With r2SCAN+rVV10, we obtain for a loss peak (mostly the O-H stretch of OH bonded to Hf; the higher in wavenumber of 2 such) in the infrared difference spectrum (after less before, reacting groups only, field normal to the surface, 20 cm-1 line width) of the step Hf-O-H* + TiCl4 → Hf-O-TiCl3* + HCl (earlier: HfCl4 binds at O-H and loses Cl as HCl, then H2O replaces the grafted group's Cl with OH, releasing HCl (three times)) on α-cristobalite SiO$_2$(101) with a single-silanol density of 4.9 nm⁻² (1.6 nm² cell) (remark: not checked against measurements; the product may have lower forms) a decrease in IR intensity per cell (single-line equivalent, matched by peak height) of 100 km/mol.

With HSE06, we obtain for $\mathrm{Li_{Cd}}$ in Mg$_3$CdTe$_4$ (P$\bar{4}$3m) (an ordered alloy, with the pure elements as reservoirs) (remark: a lower state may be missing; not checked against measurements) a defect formation energy at mid-gap of -0.42 eV, a stable charge state q at midgap E$_F$ of -1 e, an E$_f$(q = +1, E$_F$ = E$_{VBM}$) of 0.42 eV and an E$_f$(q = -1, E$_F$ = E$_{VBM}$) of 0.96 eV.

With TASK, we obtain for N replacing O near the interface of an amorphous Al$_2$O$_3$ layer on amorphous In$_3$GaZn$_2$O$_8$ (2.4 Å into the amorphous In3GaZn2O8 from interface 1, at a site bonded to 2 Ga + 1 Zn) (remark: one site in one model; a metastable level in HSE06; the glass itself may hold the carrier; includes a wider rearrangement of the stack; not converged with the cell's size; its depth differs with its charge; the same calculation in HSE06 missed its lab check) an E(+5/+4) − E$_V$, with E$_V$ of amorphous In$_3$GaZn$_2$O$_8$ of 1.07 eV.

With B3LYP-D4/C-PCM, we obtain for the transition state in the aqueous cleavage of the Ge-Si bond of GeH(SiH3)2-SiH3 (a cluster model of SiGe) by HF2⁻ with NH4⁺ (3 further explicit waters, etchant at 1 mol/L, its parts already together, direct path with no adduct; at this point: Ge-F forms, Ge-Si breaks and H transfer) a length of the Ge–Si bond to the leaving group of 3.314 Å, a magnitude of the imaginary frequency ν‡ of 508 cm-1, an internuclear distance of the nascent Ge–F bond of 1.911 Å and an angle θ between the incipient bond and the bond to the leaving group (LG) of 175 °.

With HSE06, we obtain for $\mathrm{Ni_{Zn}}$ in MgZnO$_2$ (Pmc2$_1$) (an ordered alloy) (remark: this method missed its lab check) a most positive stable charge state of 1 e and a lowest stable net charge of 0.00 e.

With rev-vdW-DF2, we obtain for the reaction Co(Me-amd)2* + H* → Co(Me-amd)* + HMe-amd* on Si-terminated CoSi2(111) precovered with 8.1 H per nm² (1.49 nm² cell, HMe-amd: N,N'-dimethylacetamidine, Me-amd: N,N'-dimethylacetamidinate) (remark: this method missed its lab check on clean surfaces' barriers; the layer has a lower arrangement that the search missed; the clean surface's cell may differ in width) a transition-state destabilization relative to the clean surface, both energies referenced to the gas (positive = less stable) of 0.24 eV.

Calculations on the $\mathrm{H_{i}}$-$\mathrm{Al_{Y}}$ complex in cubic yttria (Ia$\bar{3}$) (charge +2, spin 1/2, on the Y site with 6 O at a mean 2.28 Å, about C1 symmetry, nucleus: Al with 4 O at 1.80 to 1.82 Å, part of the defect, 3.09 Å from the atom with the most spin) with r2SCAN on HSE06 geometries yield a spin-up minus spin-down electron count in the atom's Voronoi cell of -0.005 electrons.

With LAK on r2SCAN geometries, we obtain for a Zn atom (bonded to 4 O and 1 H; to 4 O without the defect; 1.73 Å from the defect) at an O vacancy holding one H (charge -1; as H on metal; the missing O was bonded to 2 In and 2 Zn; nearest metals In at 1.6 Å, In at 2.0 Å, Zn at 2.1 Å, Zn at 3.2 Å and Zn at 3.5 Å) in non-crystalline In–Ga–Zn oxide with [In]:[Ga]:[Zn] = 5:1:3 (remark: such values missed their lab check; a learned potential made the glass; metals trap two of the electrons, and in HSE06 such forms are almost never as stable as charge +1) a ⁶⁷Zn quadrupolar coupling constant C_Q of 22.0 MHz.

Calculations on a Ga atom (neighbours O at 1.83, 1.86, 1.87 and 1.87 Å; nearest metal Ga at 2.91 Å) in amorphous Ga-Zn-O with Ga:Zn = 2:1 (defect-free, quenched sample 3) with r2SCAN (remark: not checked against measurements; a learned potential made the glass) yield a ΔE$_B$(Ga 1s, initial state) with respect to the pristine-film Ga average of 0.15 eV.

With HSE06-D3(BJ)//r2SCAN+rVV10, we obtain for the etch step (*N)2(*NH)Si(OCH3) + HCl(g) → (*N)2SiCl(OCH3)···*NH2 (HCl adding across the Si-N back bond (to *NH)) on β-Si$_3$N$_4$(0001) surface with 6.0 NH$_2$ groups and 6.0 NH groups per nm² (1.50 nm² cell) (remark: not checked against measurements; a proton is already shared or passed in the adsorbed state) a ΔE$_{ads}$ prior to reaction (< 0 when bound) of -1.10 eV.

Calculations on a C atom (bonded to H and 2 C, and to 2 Ru of the surface) of intact adsorbed Mo(C6H6)2 on clean Ru(0001) (coverage 0.99 per nm²) with PBEsol ΔSCF on r2SCAN+rVV10 geometries (remark: its lab check passed, but had no case like this; partly dissociated, with a bond stretched by over 18%; at best metastable, as a reacted form is lower) yield a BE(C 1s) relative to the Fermi edge with single-line experimental calibration of 284.79 eV.

Calculations on an In atom (bonded to 5 O and 1 H; to 6 O without the defect; 2.20 Å from the defect) at interstitial H (charge -1; as H on metal; nearest metals In at 2.1 Å, In at 2.2 Å, In at 2.4 Å, In at 2.5 Å and In at 3.2 Å) in amorphous-phase In$_2$O$_3$ with r2SCAN (remark: such values missed their lab check, which had only other elements; a learned potential made the glass; usually not the lowest form at this charge; includes a lasting rearrangement of the glass) yield an indium-115 quadrupolar coupling C_Q of -195 MHz and a quadrupolar asymmetry parameter η$_Q$ of 0.10.